First-principles data

compound	symmetry	method	spin polarization of the current (negative for minority spin) [%]
ThCoB4	P4/mmm	r2SCAN	0.0
orthorhombic GdPd₇B₂	C222	r2SCAN	0.0
BC8 Sn	-	r2SCAN	0.0
hexagonal SnNb₃S₆	P6₃22	r2SCAN	0.0
monoclinic LiY₄RhSi₄	P2₁/m	r2SCAN	11
tetragonal LuCoZnGa₄	P4/mmm	r2SCAN	0.0
orthorhombic YRhGe	Pnma	r2SCAN	0.0
orthorhombic La₃Pt₄Ge₄	Immm	r2SCAN	0.0